DFT results

| Compound | Case | Functional | Remark | Result |
|---|---|---|---|---|
| bare (100) face of TiN | dicarbonyl(methylcyclopentadienyl)(nitrosyl)molybdenum adsorbed on a full inhibitor layer of bis(dimethylamino)dimethylsilane (bound by SiMe2(NMe2)2 → SiC4H12N* + C2H6N*; 1.1 per nm²), less one molecule per cell,, lateral cell area: 1.78 nm² | r²SCAN+rVV10 | its electronic state is in doubt | closest approach of the molecule's O to any surface Ti atom 2.03 Å; closest approach of the molecule's N to any surface Ti atom 1.97 Å; height of the precursor Mo atom above the topmost heavy atom of the undisturbed layer 0.5 Å; net Bader charge on the adsorbed molecule -1.60 e |
| clean C54-TiSi2(001) | MoO2Cl2 adsorbed on a full inhibitor layer of ethanol (bound by EtOH → C2H5O* + H*; 5.1 per nm²), less one molecule per cell,, lateral cell area: 1.57 nm² | r²SCAN+rVV10 | the slab has a lower form | closest approach of the molecule's O to any surface Ti atom 1.95 Å; height of the precursor Mo atom above the topmost heavy atom of the undisturbed layer -0.6 Å; net Bader charge on the adsorbed molecule -0.82 e |